Computed values

Task: estimate the r²SCAN+rVV10 result for a 4-atom Mo cluster on bare IrO2(110) (remark: the thin slab distorts; this method missed its lab check; reactions weren't searched for, so a lower one may exist).
Answer: relative energy of the surface-bond-cleaving geometry versus the lowest-lying intact geometry -0.80 eV

Q: What does r²SCAN+rVV10 give for a 3-atom Nb cluster on H-terminated Ru(0001), H in fcc sites at full monolayer coverage (remark: this method missed its lab check; reactions weren't searched for, so a lower one may exist)?
A: The relative energy of the surface-bond-cleaving geometry versus the lowest-lying intact geometry is -3.80 eV.

Task: estimate the PBEsol result for Nb_6 on clean β-Mo2N(001) (remark: the same calculation in r2SCAN+rVV10 missed its lab check; reactions weren't searched for, so a lower one may exist).
Answer: relative energy of the surface-bond-cleaving geometry versus the lowest-lying intact geometry -0.42 eV

Task: estimate the r²SCAN+rVV10 result for Mn_6 on fully CH3-terminated Si(111) (one CH3 on each top Si atom) (remark: this method missed its lab check; reactions weren't searched for, so a lower one may exist).
Answer: relative energy of the surface-bond-cleaving geometry versus the lowest-lying intact geometry -4.34 eV

Task: estimate the PBEsol result for Mg5 cluster adsorbed on clean RuO2(110) (remark: the slab's magnetism may be an artefact; the same calculation in r2SCAN+rVV10 missed its lab check; reactions weren't searched for, so a lower one may exist).
Answer: relative energy of the surface-bond-cleaving geometry versus the lowest-lying intact geometry -0.93 eV

Task: estimate the r²SCAN+rVV10 result for rhenium cluster containing 4 atoms on alpha-cristobalite SiO2(101), single silanol density 4.9 per nm² (remark: this method missed its lab check; reactions weren't searched for, so a lower one may exist).
Answer: relative energy of the surface-bond-cleaving geometry versus the lowest-lying intact geometry -2.23 eV

Task: estimate the PBEsol result for a Rh cluster with 2 atoms on θ-TaN(0001), the next N sites being fully occupied by NH (remark: an idealized termination; the same calculation in r2SCAN+rVV10 missed its lab check; reactions weren't searched for, so a lower one may exist).
Answer: relative energy of the surface-bond-cleaving geometry versus the lowest-lying intact geometry -1.60 eV